DFT results

| formula | symmetry | case | functional | electron work function [eV] |
|---|---|---|---|---|
| SmGaN(210) surface | P4/nmm, tetragonal | - | r2SCAN | 2.83 |
| TaMoSe(001) surface | P4/nmm, tetragonal | - | r²SCAN+rVV10 | 3.83 |
| Zr$_{3}$Mo$_{2}$Ga$_{3}$B(10$\bar{1}$0) surface | P6$_{3}$/mcm, hexagonal | - | PBEsol | 4.96 |
| Co$_{2}$MoAl(211) surface | Fm$\bar{3}$m, cubic | - | r2SCAN | 4.27 |
| Fe$_{2}$GaB$_{2}$(061) surface | Cmmm, orthorhombic | - | r2SCAN | 4.74 |
| Zr3O2 | R-3c | (10-11) surface | r2SCAN | 2.91 |
| Pt$_{5}$Si$_{4}$(101) surface | I4/m, tetragonal | - | r2SCAN | 5.01 |
| Ba2IrO6 | Fm-3m | (111) surface | r2SCAN | 4.88 |